How well do first-principles methods describe Cu2SiSe3 (Cc)?

### Density
| source | value | notes |
|---|---|---|
| DFT (r2SCAN) | 5.25 g/cm³ | calculated |
| optB88-vdW | 5.07 g/cm³ | calculated |
| DFT-PBE | 5.09 g/cm³ | calculated |
| DFT-PBEsol | 5.336 g/cm³ | calculated |
| B3LYP | 4.88 g/cm³ | calculated |
| r2SCAN+rVV10 | 5.32 g/cm³ | calculated |
| r2SCANh | 5.25 g/cm³ | calculated |
| hybrid DFT (HSE06) | 5.16 g/cm³ | calculated |
| r2SCAN+D3 | 5.35 g/cm³ | calculated |
| r2SCAN+D4 | 5.32 g/cm³ | calculated |
| HSEsol | 5.35 g/cm³ | calculated |
| lab | 5.237 g/cm³ | β, monoclinic, X-ray density |